Simulation summary

We ran r²SCAN with HSE06 band edges on Mg on V's site in AgMgVO4 (space group Pnma) (remark: further charges may be stable) and found that its unpaired electrons (charge -1) is 2, its unpaired electrons (charge -2) is 1 and its unpaired electrons (charge -3) is 0.00.

When a (010)-oriented surface of CuAlTeS (space group Cc, monoclinic) (Cu termination above TeS) is calculated with r2SCAN, the surface energy is 0.42 J/m2.